First-principles data

| formula | space group | case | method | remark | E_vac − E_F [eV] |
|---|---|---|---|---|---|
| Ti₂Ni₂Zn₃ (0001) surface | R3̄m | 12.4 Å film | vdW-DF2 | - | 4.63 |
| TiNb2Mo | F-43m | (110) surface, 6.8 Å film | mBEEF | - | 4.54 |
| Ti₂CF₂ | - | neutral V_{Ti} in a sheet, 45-atom cell | hybrid DFT (HSE06) | doubtful | 5.15 |
| EuGa4 | I4/mmm | (100) surface, 4.3 Å film | DFT (r2SCAN) | - | 4.09 |